First-principles data

CoNiB2 [P21/m, monoclinic], (001) slab, 16.0 Å slab | PBEsol | density of states within about 0.2 eV of the Fermi level 0.484 states/eV per atom
CoAgCu2 [P-6m2], (11-20) surface, 7.8 Å film | vdW-DF-C09 | magnetic moment 0.4 μB/atom
In4Sn3Pb [I-42m, tetragonal], aluminum-on-lead substitution (Al_Pb), on 1 of 4 sublattice sites | PBEsol | substitution energy 0.4 eV
IrNiSi2 [Pmn21], (100) surface, 7.0 Å film | LDA | work function 5.1 eV